Simulation summary

B3LYP-D4/C-PCM with 12 explicit outer waters gives the aqueous [AuCl3(OH)]⁻ ion (SP-4 geometry, singlet spin state) a mean bond length from Au to Cl of 2.333 Å, a mean bond length from Au to hydroxide of 1.997 Å, a number of hydrogen bonds donated to the outer waters of 1 and a number of hydrogen bonds accepted from the outer waters of 5.